Computed values

According to r2SCAN, LaWMo3N5 (Pmmm) has a V/N of 12.4 Å3/atom.
At the r2SCAN level, RbRuO2 (I-42d, #122) shows a formation energy of -1.01 eV/atom.
At the HSE06 level, Cu4SiAs2P6 (P-1) shows a calculated bandgap energy of 1.68 eV.
According to HSE06, RbNbS2 (P6_3/mmc, #194) has a calculated minimum direct band gap of 1.52 eV.
At the r2SCAN level, CsYMgF6 (Imma) shows a V/N of 18.0 Å3/atom.
At the r2SCAN level, ThNi2Si (P6_3/mmc, #194) shows a V/N of 16.6 Å3/atom.
According to r²SCAN+rVV10, VPS3 (C2/m, #12) has a formation energy of -0.79 eV/atom.
According to r2SCAN, Ba2Pt9Ag2Hg6 (R-3m, #166) (spin-restricted) has a V/N of 20.0 Å3/atom.